First-principles data

r²SCAN+U run on monoclinic Mn2NbO3(PO4) in Cm, No. 8 finished: pressure coefficient of the band gap dE_g/dP = -35.0 meV/GPa, calculated hydrostatic deformation potential of the gap (dE_g/dlnV) = 3.76 eV, calculated volume deformation potential of the minimum direct band gap = 3.35 eV, log-log slope of magnetic moment versus volume = 0.05, bulk modulus under hydrostatic loading = 107 GPa